Ni3RhSi4 (Pm) by r2SCAN → elastic constant C44 124 GPa, elastic constant C55 137 GPa, elastic constant C66 129 GPa, elastic constant C15 -3.4 GPa, elastic constant C25 -3.4 GPa, elastic constant C35 -1.5 GPa